Calculated properties

compound, case, theory, remark, transition-state energy relative to the separately adsorbed reactants [eV]
the reaction MoH2Cp2* + H* → MoHCp2* + H2* on Si-terminated Mo5Si3(110), -, RPBE//rev-vdW-DF2, "a lower path, on which other bonds change too, may exist", 1.59
reaction Co(Me-amd)* + H* → Co* + HMe-amd* on Co/Si-terminated CoSi2(110), "HMe-amd: N,N'-dimethylacetamidine, Me-amd: N,N'-dimethylacetamidinate", RPBE//rev-vdW-DF2, -, 1.07
reaction Zr(CH3)* + H* → Zr* + CH4* on Si-terminated ZrSi2(021) (axes c < a < b), -, rev-vdW-DF2, "this method missed its lab check; only an estimate, as no saddle converged", 0.93
ALD surface step MoI4* + Zn* → MoI3* + ZnI* on Mo(110) with 14.3 nm⁻² of preadsorbed Zn, slab cell with a surface area of 1.12 nm², rev-vdW-DF2, "this method missed its lab check on clean surfaces' barriers; the path's real top is probably higher; only an estimate, as no saddle converged", 0.37
reaction Hf(CH3O)(MeCp)2(NH)* + H* → Hf(MeCp)2(NH)* + CH3OH* on Hf/N-terminated HfN(100), -, RPBE//rev-vdW-DF2, "a much lower path may exist; only an estimate, as no saddle converged", 2.01
hfac* + O* → CF3C(O)CC(CF3)O* + OH* step on Rh(100), hfac: hexafluoroacetylacetonate, optB88-vdW//rev-vdW-DF2, "the same calculation in rev-vdW-DF2 missed its lab check; the barrier may be too low, as DFT didn't follow the whole path", 1.22
the reaction CH2CHCH* + O* → CHCHCH* + OH* on Ir(100), -, rev-vdW-DF2, this method missed its lab check, 1.09
Al(C2H5)2* + RuCl4* → Al(C2H5)2Cl* + RuCl3* step on the (110) surface of RuAl with mixed Al/Ru termination, -, RPBE//rev-vdW-DF2, -, 0.87
reaction Cu(P(CH3)3)(Cp)* + H* → Cu(P(CH3)3)* + CpH* on Cu(111), -, r2SCAN+rVV10//rev-vdW-DF2, "the same calculation in rev-vdW-DF2 missed its lab check; only an estimate, as no saddle converged", 0.81
"reaction of adsorbed Ti(CH3)2 with adsorbed hydrogen to form adsorbed Ti(CH3) and adsorbed CH4 on Si/Ti-terminated C54-TiSi2(131), with cell axes ordered a < b < c", -, optB88-vdW//rev-vdW-DF2, "the same calculation in rev-vdW-DF2 missed its lab check; the saddle is only one stage's, and another may be higher; DFT didn't follow the whole path", 1.42
reaction Zr(CH3CH(CH2)CH3)I3* + H* → ZrI3* + CH3CH(CH3)CH3* on Al-terminated D023-ZrAl3(110), -, RPBE//rev-vdW-DF2, -, 0.52
reaction SiH4* + F* → SiH3* + HF* on Si-terminated NbSi2(10-12) precovered with 16.3 F per nm², slab cell with a surface area of 1.53 nm², r2SCAN+rVV10//rev-vdW-DF2, "the same calculation in rev-vdW-DF2 missed its lab check on clean surfaces' barriers; the surface itself rearranges; it may split as it lands; the layer rearranges into a higher form than its reference, and a lower one may exist; the layer has a lower arrangement that the search missed; may include a further rebuilding of the surface; only an estimate, as no saddle converged", 2.98
reaction Ti(CH3)Cl3* + H* → TiCl3* + CH4* on Al-terminated Al3Ti(110) precovered with 17.1 H per nm², slab cell with a surface area of 1.4 nm², optB88-vdW//rev-vdW-DF2, "the same calculation in rev-vdW-DF2 missed its lab check on clean surfaces' barriers; the layer rearranges into a higher form than its reference, and a lower one may exist; the search may have missed a lower arrangement of the layer", 0.68
reaction W(C2H5)Cl4* + H* → WCl4* + C2H6* on the W(110) surface, -, r2SCAN+rVV10//rev-vdW-DF2, "the same calculation in rev-vdW-DF2 missed its lab check; only an estimate, as no saddle converged", 1.56
the reaction Al(CH3CH(CH2)CH3)3I* + Cu* → Al(CH3CH(CH2)CH3)2I* + Cu(CH3CH(CH2)CH3)* on Al/Cu-terminated θ-CuAl2(101), -, rev-vdW-DF2, this method missed its lab check, 0.72
the reaction Ru(CH2CHCHCH2)(PhEt)* + O* → Ru(CH2CHCHCH2)* + cyclo[C(CH2CH3)(O)CHCHCHCHCH]* on Ru(0001), PhEt: ethylbenzene, optB88-vdW//rev-vdW-DF2, "the same calculation in rev-vdW-DF2 missed its lab check; a bond is so stretched that an adsorbate may be little more than its pieces; the saddle is only one stage's, and another may be higher; a lower path, on which other bonds change too, may exist; the barrier may be far too high, as the path may not begin at the reactant's lowest pose; the path may not begin at the reactant's pose; DFT didn't follow the whole path", 1.91